DFT results

compound & space group & case & method & remark & result & experiment \\
\hline
Mo4S6SeTe & Pm & at 4 GPa & GFN1-xTB (tight binding) & - & cell volume per atom 17.3 Å³ per atom & - \\
orthorhombic strontium scandium tantalum oxide (Sr$_{2}$ScTaO$_{6}$) & No. 25 & - & DFT (PBE) & - & calculated band gap E$_{g}$ 1.57 eV & - \\
VRu2NiSi4 & Pm & - & DFT (PBEsol) & - & cell volume per atom 13.0 Å³ per atom & - \\
trigonal zirconium tungsten carbide (ZrWC) & No. 156 & - & DFT (PBEsol) & - & bulk modulus B$_{0}$ 231 GPa & - \\
rhombohedral Mn-Co-Pb-Ga compound MnCo$_{3}$PbGa$_{3}$ & No. 146 & -2% biaxial strain in the (0001) plane & PW91 & doubtful & DOS near E$_{F}$ (about ±0.2 eV) 0.427 states/eV per atom; spin polarisation of the electronic states near the Fermi level -15.37 % & - \\
trigonal HfTe$_{2}$ (hafnium(IV) telluride) & No. 164 & at 6 GPa & r2SCAN+rVV10 & - & DOS near E$_{F}$ (about ±0.2 eV) 0.246 states/eV per atom; Fermi-surface average of v$_{F}$ 5.469 10⁵ m/s & - \\
rhombohedral Ca2 Cl1 F3 & No. 160 & at 2 GPa & DFT (PBE) & doubtful & reciprocal of the direction-averaged inverse hole effective mass 1.990 mₑ & - \\
trigonal Ge1 Se1 Sn2 Te2 & No. 156 & -0.5% biaxial strain in the (0001) plane & DFT (PBEsol) & doubtful: the gap is so narrow that the bands may be inverted & reciprocal of the direction-averaged inverse hole effective mass 0.282 mₑ & - \\
paraelectric lithium metatantalate & - & - & r2SCAN+rVV10 & - & calculated minimum direct energy gap 3.845 eV & LiTaO3 (R3c): smallest direct gap 4.9 eV (298 K) \\
tetragonal ordered PtIn$_{1.5}$Ga$_{0.5}$ & No. 115 & at 4.5 GPa & DFT (PBE) & - & lattice parameter a 4.427 Å; cell parameter along the c axis 6.299 Å; mass density 10.82 g cm⁻³; average nearest-neighbor distance 2.702 Å; shortest bond length from Pt to its first coordination sphere 2.672 Å; distance from Pt to its farthest first-shell neighbor 2.763 Å & - \\
trigonal niobium tungsten molybdenum sulfide (NbWMo$_{2}$S$_{8}$) & No. 156 & +0.75% uniaxial strain along [1-100] & GFN1-xTB (tight binding) & - & DOS near E$_{F}$ (about ±0.4 eV) 0.237 states/eV per atom; energy relative to the unstrained structure 0.456 meV per atom; uniaxial stress σ (positive in tension) 1.058 GPa & - \\
monoclinic Ge1 Ni1 Pt7 Si7 & No. 6 & -2.4% uniaxial strain along [010] & DFT (PBE) & - & cell volume per atom 15.1 Å³ per atom & - \\